ZnAg2SiS4 in I-4 by r2SCAN => bulk modulus K 68 GPa
Fe8Mn in R-3 by r2SCAN => shear modulus μ 58 GPa, Young's modulus of elasticity 154 GPa
Cu2GeSeS2 in Imm2 by the study of doping limits (r²SCAN, against HSE06's band edges) => n-type doping limit below the conduction band minimum -0.106 eV, p-type doping limit above the VBM -1.02 eV
RaNbO2N in P4/mmm by r²SCAN+rVV10 => E_f -2.4 eV atom⁻¹
SnPO4F in Pnma by r2SCAN => net magnetization 0.0 μB per atom
SrB2S4 in R-3 by r²SCAN+rVV10 => crystallographic density D_x 2.57 g/cm^3, formation energy ΔE_cp relative to the most competing phases 32 meV per atom, cohesion energy 4.92 eV atom⁻¹
Nb12ZnSe16 in P-1 by r²SCAN+rVV10 => atomic volume 21 Å³ per atom
(20-23) CuBaP surface in P63/mmc by r2SCAN => specific surface energy 0.7 J/m^2
Ti6ON5 in C2/m, (131) surface by r2SCAN => adsorption energy E_ads of H at the r2SCAN level -0.161 eV
MnAs2Se4 in R-3m by r²SCAN+rVV10 => interlayer sliding barrier 1.77 meV/Å^2, sliding barrier ΔE_slide (larger value if there are two inequivalent gaps) 1.77 meV/Å^2
Cr3Mg2O8 in P63mc by HSE06 => atomic volume 10 Å³ per atom
(111) InCu6O8 surface in Fm-3m by r2SCAN (remark: on the second side of (111), next to Cu) => kinetic barrier to dissociative adsorption of O2 gas with the r2SCAN meta-GGA 1.13 eV, activation barrier E_a for O2(ads) dissociation calculated with the r2SCAN functional 1.77 eV, r2SCAN TS energy for O2 dissociation relative to the gas-phase molecule and clean surface 1.13 eV, r2SCAN dissociative adsorption energy of O2 (adjacent fragments) 0.88 eV